First-principles data

crystal; space group; functional; Ba 5d PDOS at E_F (states/eV/Ba atom); Al 3p PDOS at E_F (states/eV/Al atom); Sn 5s PDOS at E_F (states/eV/Sn atom); Sn 5p PDOS at E_F (states/eV/Sn atom)
intermetallic Ba3Al2Sn2; No. 71; r2SCAN meta-GGA; 0.49; 0.24; 0.005; 0.14